## tetragonal platinum indium arsenide (Pt5InAs) (P4/mmm, #123), after r2SCAN structural relaxation
HSE06 + Boltzmann transport with a constant mean free path results
remark: the same calculation in r2SCAN missed its lab check; a component's sign depends on the scattering that is assumed
ordinary weak-field Hall coefficient at 295 K (negative if electron-like) (field along a): -0.692 ×10⁻¹⁰ m³/C
ordinary weak-field Hall coefficient at 295 K (negative if electron-like) (field along c): -4.42 ×10⁻¹⁰ m³/C
ordinary weak-field Hall coefficient at 295 K (negative if electron-like) (averaged over directions): -1.94 ×10⁻¹⁰ m³/C